DFT results

At the DFT (PBEsol) level, tetragonal VPbO3 [P4/mmm] shows a density of states N(E) averaged over approximately EF ± 0.4 eV of 0.400 states/eV per atom, a polycrystalline shear modulus in the Voigt-Reuss-Hill approximation of 95.77 GPa, an E_Hill of 248.6 GPa, a νH of 0.298, a polycrystalline longitudinal sound velocity of 6.097 km s⁻¹ and a transverse sound velocity vt of the polycrystalline aggregate of 3.272 km s⁻¹.

At the DFT (PBE) level, hexagonal CrMnHo3Se7 [P63] shows a unit cell dimension a of 9.938 Å and a unit-cell edge length c of 6.655 Å.

At the r2SCAN meta-GGA level, monoclinic Ni2Ru3Mo5 [Cm] (under 5 GPa) shows a density of states N(E) averaged over approximately EF ± 0.2 eV of 0.882 states/eV per atom.

According to AM05, rhombohedral NiTi3S6 [R-3] (+1.6% equibiaxial strain in (0001), other strain components zero) has a density of states N(E) averaged over approximately EF ± 0.2 eV of 0.362 states/eV per atom, an energy difference ΔE with respect to the unstrained lattice of 5.238 meV per atom and an average of the two in-plane principal stresses (tension taken as positive) of 2.966 GPa.

At the HSE06+D3 level, monoclinic CdMg2I6 [C2/m] (under 8 GPa) shows a volume per atom of 27.9 Å³ per atom.

At the r2SCAN meta-GGA level, Y4Hf2As5P [Cm] (+2.4% uniaxial strain along [010], other dimensions held) shows an average nearest-neighbor distance of 2.784 Å, a minimum first-shell coordination distance d_min of Y of 2.842 Å and a longest Y bond length in the first coordination shell of 2.921 Å.

According to r2SCAN meta-GGA, stannite-type SnHgCu2Te4 (under uniaxial strain of +2.4% in the [001] direction, other dimensions fixed) has an energy difference ΔE with respect to the unstrained lattice of 3.254 meV per atom and a uniaxial stress (tension positive) of 1.511 GPa.

At the HSE12 level, CaZnPH [R-3m] shows a computed band-gap energy of 1.71 eV.

At the PET-OMAD-S (machine-learned potential) level, tetragonal Sn4Ag3AuBa2 [P-4m2] shows a ΔEf of -0.46 eV atom⁻¹.

At the revTPSS level, monoclinic PtSn2TaS8 [P2/m] (ε_biax = +1% in the (001) plane) (remark: doubtful: the average over energy may be far from the value at the Fermi level itself, and can even change the other way) shows a density of states N(E) averaged over approximately EF ± 0.4 eV of 0.233 states/eV per atom.

According to HSE06 hybrid DFT, orthorhombic ordered Rb2Al2.5In0.5 [Imm2] (+2% equibiaxial strain in (001), other strain components zero) has a computed lowest direct band-gap energy E_dir of 0.639 eV.

According to r2SCAN meta-GGA, Mg2LaAu2Ga2 [R-3m] has a volume per atom of 21.4 Å³ per atom.

At the MACE-MPA-0 (machine-learned potential) level, tetragonal Ga2Co2Yb [I4/mmm] shows a volume per atom of 16.4 Å³ per atom.

At the DFT (PBEsol) level, MgPd5Cd2 [I4/mmm] (remark: without LO-TO splitting) shows a highest optical phonon frequency at Γ of 272 cm⁻¹.

At the HSE06 hybrid DFT level, SnGe2Br6 [C2/m] shows an energy at which optical absorption first reaches 10 per micrometre of 3.700 eV, a R at 589 nm of 18.73 %, an index of refraction at 589 nm of 2.526, an absorption index k at 589 nm of 0.000, an index of refraction at 193 nm of 1.837 and an absorption index k at 193 nm of 2.302.

According to PET-OMat-S (machine-learned potential), Mo2FeTe4 [P-1] has a polycrystalline shear modulus in the Voigt-Reuss-Hill approximation of 23.59 GPa, an E_Hill of 58.66 GPa, a νH of 0.243, a polycrystalline longitudinal sound velocity of 3.102 km s⁻¹, a transverse sound velocity vt of the polycrystalline aggregate of 1.806 km s⁻¹ and a ΘD (elastic) of 204.3 K.

According to r2SCAN meta-GGA, Mo2WAl3O12 [C2/m] has a ΔEf of -2.68 eV atom⁻¹.

According to r2SCAN meta-GGA, hexagonal MnU2 [P6/mmm] (remark: doubtful) has a stiffness matrix element C12 of 100.3 GPa, a stiffness matrix element C13 of -9.39 GPa, a stiffness matrix element C33 of 366.2 GPa, a stiffness matrix element C44 of 153.9 GPa, a maximum atom-resolved spin moment of 3.194 μ_B and a νH of 0.103.

At the SOGGA level, orthorhombic BiPd2 [Cmc21] shows a volume per atom of 18.2 Å³ per atom.

At the r2SCAN meta-GGA level, orthorhombic Al6W2Ti [C222] (under 6 GPa) shows a density of states N(E) averaged over approximately EF ± 0.2 eV of 0.712 states/eV per atom.

At the r2SCAN meta-GGA level, V3MoC4 [P4/mmm] (on the lattice of V3CrC4) shows a density of states N(E) averaged over approximately EF ± 0.2 eV of 0.480 states/eV per atom, a polycrystalline shear modulus in the Voigt-Reuss-Hill approximation of 254.4 GPa, an E_Hill of 635.0 GPa, a stiffness matrix element C11 of 748.0 GPa, a stiffness matrix element C12 of 337.2 GPa and a stiffness matrix element C13 of 185.1 GPa.

According to HSE06 hybrid DFT, ZrPdPtTl [F-43m] has a density of states N(E) averaged over approximately EF ± 0.2 eV of 0.494 states/eV per atom and a mean Fermi speed of 6.000 10⁵ m/s.

According to r2SCAN meta-GGA, Mn3Pt4Ni4 [Immm] (-1.5% biaxial strain in the (001) plane) (remark: not the ground state) has a density of states N(E) averaged over approximately EF ± 0.4 eV of 0.820 states/eV per atom, an electron spin polarization in an energy window around EF of -16.22 % and a maximum atom-resolved spin moment of 3.756 μ_B.

At the r2SCAN meta-GGA level, tetragonal Pt2ZrY [P4/mmm] shows a computed band-gap energy of 0.00 eV.